Compound & System & Functional & Remark & Formation energy relative to Rh(s), CH$_{4}$(g) and H$_{2}$(g) [eV] \\
\hline
Rh(cyclo[C(CHCH3)CHCHCHCH])(cod) adsorbed on Rh(100) & cod: 1,5-cyclooctadiene & r2SCAN+rVV10//rev-vdW-DF2 & the same calculation in rev-vdW-DF2 missed its lab check; an adsorbate's ring lies on the surface, and has nearly left its metal; some starts fell apart, so it may be short-lived & 12.69 \\